Calculated properties

single Cd atom on freestanding graphene with a double vacancy, at its adsorption site by r2SCAN+rVV10 → Bader charge on the Cd atom 0.15 e, Hirshfeld moment on Cd 0.00 Bohr magnetons, N↑ − N↓ 0 Bohr magnetons, shortest Cd-C distance 3.17 Å
Cd interstitial in carbon-doped oxide (SiCOH) with CH3:Si = 2:3, in the 0 charge state, mean over the most stable site of each cell by r2SCAN meta-GGA (remark: the glass is a bond-switching model) → Bader charge on the Cd atom 0.09 e, N↑ − N↓ 0 Bohr magnetons